Tl2AsHS4 (P1) by r2SCAN+rVV10 -> minimum hydrogen–sulfur bond distance d_min 1.36 angstrom, minimum arsenic–sulfur bond distance d_min 2.15 angstrom, minimum thallium–sulfur bond distance d_min 2.98 angstrom
Fe3NiAl4 (P2/m) by r²SCAN -> V/N 12.3 Å³/atom
CrSn2F6 (P-1) by r2SCAN+U+rVV10 -> main component V_zz of the EFG tensor at Cr 2.74 ×10²¹ V/m², EFG asymmetry parameter η at the Cr site 0.55, Cr quadrupolar coupling magnitude 9.93 MHz, highest zero-field quadrupole resonance frequency of the Cr nuclei 5.20 MHz, main component V_zz of the EFG tensor at Sn -18.4 ×10²¹ V/m², EFG asymmetry parameter η at the Sn site 0.16
Ba4InIr3O12 (C2/m) by r²SCAN -> magnetic moment 0.00 μ_B/atom
CaMgPuO6 (P-31c) by HSE06 -> calculated energy gap 2.26 eV
SrScCu10 (Pmmm) by r²SCAN -> volume-normalised absorption cross-section of a small spherical particle in water over 400–700 nm 25 μm²/μm³, volume-normalised absorption cross-section of a small spherical particle in water over 700–1350 nm 3.9 μm²/μm³
Ba2NiO4 (I4/mmm) by r2SCAN+U -> bare intraband plasma frequency ħω_p 2.27 eV, lowest of the three principal unscreened plasma energies 1.50 eV, lowest bulk plasmon energy 19.67 eV, absorptance averaged over the solar spectrum in the opaque limit 72 %, luminous transmittance T_lum for a 10 nm thin film 67 %, spectral width of the hyperbolic regime 0.01 eV
CaSi3 (I4/mmm) by r²SCAN -> occupation n_3p per Si atom 3.0, DOS-weighted average of E − E_F over occupied Si 3p states -3.72 eV
La3Au4Sn2 (C2/m) by r²SCAN -> V/N 25.5 Å³/atom
NiCr3S6 (R-3) by r²SCAN -> V/N 16.8 Å³/atom
Hg2PuCl8 (P-1) by r2SCAN+rVV10 shifted to the HSE06 gap -> n (λ = 589 nm, E at 40° to b) 1.97, index of refraction at 589 nm for light polarized 51° from the c-axis 2.10, 589 nm refractive index along an indicatrix axis inclined at 16° to a 2.18
Sr3ScP3 (Pnma) by r2SCAN+rVV10 -> main component V_zz of the EFG tensor at Sc -0.97 ×10²¹ V/m², EFG asymmetry parameter η at the Sc site 0.87, Sc quadrupolar coupling magnitude 5.17 MHz, highest zero-field quadrupole resonance frequency of the Sc nuclei 1.02 MHz